compound	symmetry	theory	E_form [eV/atom]
BaNb3O6	R3m	DFT (PBE)	-2.11